With HSEsol, we obtain for Cu$_8$In$_7$GaSe$_8$S$_8$ in C2, #5 a formation energy of -0.62 eV atom⁻¹.